Simulation summary

[r²SCAN + T-matrix and Boltzmann transport] beta-Si3N4 (space group P63/m), Fe on Si's site, charge -2, 4 unpaired electrons, no free-carrier scattering, averaged over directions (remark: this method missed its lab check on dopants that give free carriers; the defect's scattering is probably a little low; leaves out scattering by the defect's spin or reorientation; may not be converged in the phonon mesh; this method makes the pure crystal's conductivity far too high; a defect's relative effect may be much too large): threshold defect concentration (lowering the lattice thermal conductivity at 300 K by 10%) = 2.2e+18 cm⁻³, threshold defect concentration (lowering the lattice thermal conductivity at 300 K by 50%) = 3.4e+19 cm⁻³
[transition-state theory on ωB97M-V//r²SCAN+rVV10] amorphous HfO2 surface bearing 6.7 OH groups per nm², tetrakis(dimethylamido)hafnium adsorbed on a full inhibitor layer of pivalic acid (bound by tBuCOOH + OH* → C5H9O2* + H2O; 3.3 per nm²), cell footprint 1.19 nm², gas pressure set to 10 Pa (remark: not checked against measurements; one patch of a glass that a learned potential made; with estimated vibrations): log10 of the equilibrium fractional coverage by the intact molecule, ignoring reactions (250 °C) = -9.2
[r²SCAN+rVV10] shorted metal/AlN/metal structure ((0001)-oriented wurtzite film, Re(0001) electrodes), 8 cation planes thick, hcp Re strained to fit the film, abrupt single-domain model (remark: the same calculation in HSE06 missed its lab check): electron barrier (interface that the polarization points away from) = 2.59 eV, electron barrier (interface that the polarization points toward) = 2.84 eV, hole barrier (interface that the polarization points away from) = 2.35 eV, hole barrier (interface that the polarization points toward) = 2.10 eV
[B3LYP-D4/C-PCM] first transition state in the aqueous cleavage of the Si-Si bond of SiH3-SiH3 (a cluster model of silicon) by F⁻, 3 further explicit waters, etchant at 1 mol/L, associative path; at this point: Si-F forms: Si-Si distance (bond to the leaving group) = 2.345 Å, magnitude of the imaginary frequency = 57 cm-1, Si-F distance (forming bond) = 2.101 Å, angle between the forming bond and the bond to the leaving group = 80 degrees
[r²SCAN+rVV10] amorphous Al2O3 surface bearing 7.2 OH groups per nm², reaction O-H* + SiH3Me → O-SiH2Me* + H2 (SiH3Me = methylsilane), 1.11 nm² periodic slab model (remark: not checked against measurements; one patch of a glass that a learned potential made; other bonds change too; the slab has a lower form): reaction energy (from the separated reactants to the adsorbed products) = -0.82 eV, reaction energy (from the separated reactants to the separated products) = -0.69 eV, desorption energy of the gaseous product = 0.13 eV
[HSE06 ΔSCF on r²SCAN+rVV10 geometries] bare, unpassivated (10-10) GaN, Mo atom (in ClMoO2; bonded to 2 O and Cl, and to 2 N and Ga of the surface) of the adsorbed product of the step MoO2Cl2 → MoO2Cl* + Cl*, adsorbed at a surface density of 1.01 × 10¹⁴ per cm² (remark: its lab check passed, but had no case like this; its calibration, in a metal, may not carry over; the product may have lower forms; less sure, as electrons probably drifted into a level that the hole pulls down; functionals disagree widely; less sure for a transition metal in a compound): core-level Mo 3d5/2 binding energy (from the vacuum level of the adsorbate-free surface, calibrated to one measured line) = 237.43 eV
[rev-vdW-DF2] SiF* adlayer on TiSi(210) (Si termination, b < c < a), periodic surface cell of 0.97 square nanometres (remark: not checked against measurements; at best metastable in rev-vdW-DF2): mean formation energy per adsorbate (14.4 per nm², against HF(g), SiH4(g) and H2(g)) = -1.12 eV
[r2SCAN meta-GGA] interstitial H near the interface of amorphous HfO2 on amorphous InGa3Zn2O8, 1.1 Å into the amorphous InGa3Zn2O8 from interface 1, bonded to 1 O at charge +1, bonded to 2 Zn at charge -1 (remark: one site in one model; shallow levels aren't counted): stable charge across the gap of amorphous InGa3Zn2O8 = 1 e
[ωB97X-D3(BJ)] gaseous Nb(NH2)5⁺, doublet, cation of: pentaamidoniobium: shortest Nb-N distance (center to ligand) = 1.942 Å, longest Nb-N distance (center to ligand) = 2.352 Å, smallest N-Nb-N angle = 79 degrees, largest N-Nb-N angle = 176 degrees
[ωB97X-D3(BJ)] abstraction transition state of PtCl2(CO)2(g) + H(g) → PtCl(CO)2(g) + HCl(g), doublet PES: Pt-Cl distance (breaking bond) = 2.72 Å, Pt-Cl Mayer bond order (breaking bond) = 0.36, H-Cl distance (forming bond) = 1.74 Å, H-Cl Mayer bond order (forming bond) = 0.32
[scalar-relativistic CCSD(T)] an isolated pair of neutral Ca atoms, lowest electronic state found, spin-unrestricted (remark: less sure, as one determinant describes the pair poorly; unlike r2SCAN's): net number of unpaired spins (0.25 Å apart) = 0.00
[ωB97M-V//ωB97X-D3(BJ)] the gas-phase dissociation C2F3⁻ → CF2C + F⁻, parent molecule: trifluorovinyl radical (remark: not checked against measurements): dissociation energy at 0 K = 3.50 eV
[PBE0-D3(BJ)//ωB97X-D3(BJ)] gas-phase dissociative ionization e⁻ + InH(OMe) → In(OMe)⁺ + H + 2 e⁻ (remark: not checked against measurements): thermochemical threshold energy at 0 K = 9.02 eV
[rev-vdW-DF2] NH-precovered Ru(0001) (9.8 NH per nm²) with adsorbed N2, periodic surface cell of 1.02 square nanometres (remark: the layer rearranges into a higher form than its reference, and a lower one may exist): shortest bond from adsorbate N to surface Ru = 1.95 Å, N-N bond length within the adsorbate = 1.13 Å
[transition-state theory on optB88-vdW//r²SCAN+rVV10] a-WO3 with 4.1 OH/nm² (W native oxide model), reaction O-H* + Hf(MeCp)2Me(OMe) → O-Hf(MeCp)2Me* + MeOH (Hf(MeCp)2Me(OMe) = methoxo(methyl)bis(methylcyclopentadienyl)hafnium), cell footprint 1.46 nm², gas pressure set to 10 Pa (remark: r2SCAN+rVV10 missed its lab check on sticking probabilities; an upper limit; no saddle was found; one patch of a glass that a learned potential made): log10 of the net rate per site in s⁻¹, ignoring competing reactions (150 °C) = 4.1, log10 of the net rate per site in s⁻¹, ignoring competing reactions (250 °C) = 4.1, log10 of the net rate per site in s⁻¹, ignoring competing reactions (350 °C) = 4.0, log10 of the net rate per site in s⁻¹, ignoring competing reactions (450 °C) = 4.0
[r2SCAN meta-GGA] amorphous InZnO_x (In/Zn = 5/1), O atom (bonded to 2 In and 2 Zn; 3.95 Å from the defect) at interstitial H (charge +1; as a hydroxyl; nearest metals In at 2.6 Å, In at 2.7 Å, In at 2.7 Å, In at 2.8 Å and In at 3.0 Å) (remark: such values missed their lab check; a learned potential made the glass; the sign means little, as η is near 1): quadrupole coupling C_Q of ¹⁷O = -1.68 MHz, field-gradient asymmetry η = 0.91